Computed values

LaRu2RhB2 (Cmmm) was studied in M06-SX, where its D(E) averaged from about 0.2 eV below to about 0.2 eV above E_F equals 0.229 states/eV per atom.
Within HISS, Cu4RbS3 (P4/mmm, tetragonal) (with the lattice vectors of KCu4S3) (remark: doubtful: the average over energy may be far from the value at the Fermi level itself, and can even change the other way) is found to have a D(E) averaged from about 0.2 eV below to about 0.2 eV above E_F of 0.333 states/eV per atom.
Within mBEEF, Co2ZrP2 (P-3m1, trigonal) (under an applied pressure of 3 GPa) is found to have a D(E) averaged from about 0.2 eV below to about 0.2 eV above E_F of 0.785 states/eV per atom.
CdSn4Se4Te (Imm2) (on the lattice of CdZn4Se4Te) was studied in PBEsol, where its D(E) averaged from about 0.2 eV below to about 0.2 eV above E_F equals 0.420 states/eV per atom.